Simulation summary

Within WC, Ga2AlP2As (No. 156) is found to have a mean electron mass of 0.10 electron masses.
CaLa2TiO6 (P21/c) (-0.75% uniaxial strain along [010]) was studied in DFT-LDA, where its mean electron mass equals 1.50 electron masses.
Within mBJ, ordered GaSe0.5S0.5 (No. 186) (+2% uniaxial strain along [1-100], other dimensions held) is found to have a mean electron mass of 0.54 electron masses.
Li2BaTa2O7 (I4/mmm) (+1.5% uniaxial strain along [110]) was studied in vdW-DF-cx, where its mean electron mass equals 0.42 electron masses.
ordered AlTe0.25Se0.25S0.5 (No. 156) was studied in r²SCAN+rVV10, where its mean electron mass equals 0.77 electron masses.
GeTiO4 (No. 149) (-1% biaxial strain in the (0001) plane) was studied in DFT (r2SCAN), where its mean electron mass equals 1.91 electron masses.
Within GFN1-xTB (tight binding), W3MoSe8 (P-6m2) (-3% biaxial strain in the (0001) plane) is found to have a mean electron mass of 0.61 electron masses.
A 2D slab of ordered In0.75Ga0.25Se0.75S0.25 was studied in DFT-LDA, where its mean electron mass equals 0.19 electron masses.
In3AlN4 (Pm) (+0.75% biaxial strain in the (100) plane) was studied in DFT (r2SCAN), where its mean electron mass equals 0.10 electron masses.
CdZnS2 (Ima2) was studied in DFT (r2SCAN), where its mean electron mass equals 0.17 electron masses.
Within PBEsol+D3(BJ), lithium carbide (LiC) (No. 71) (+3% biaxial strain in the (010) plane) is found to have a mean electron mass of 0.57 electron masses.
lanthanum yttrium scandium oxide (LaYSc2O6) (No. 164) was studied in DFT (PBEsol), where its mean electron mass equals 0.94 electron masses.